{"formula": "thermal ALD of Pt on Pt(111) from Pt(CH3)3Cp, then chd", "case": "doses: 10 Pa for 2 s then 100 Pa for 10 s, with 5 s purges, chd: 1,3-cyclohexadiene", "xc": "a mean-field microkinetic model on rev-vdW-DF2 (worse than guessing on published processes)", "remark": "this model missed its lab check; the precursor already loosens a ligand as it lands; the model has no sink for the precursor's carbon, so any that stays limits growth; no growth of Pt, with solid C favoured; that may be false, as this functional puts deposition too far uphill", "net Pt loading per cycle at T = 400 °C [atoms/nm²]": 0.031}